Calculated properties

When monoclinic GaSn$_2$CuO$_4$ (space group C2/m, monoclinic) (+3% axial strain along [001] at fixed cross-section) is calculated with HSE12s (remark: without LO-TO splitting), the maximum zone-center phonon frequency (no LO-TO splitting) is 646 1/cm.